Crystal, Space group, System, Theory, Hole effective mass m_h* harmonically averaged over directions [m₀]
CdCO3, R-3c, same cell size and shape as MgCO3, PW91, 1.421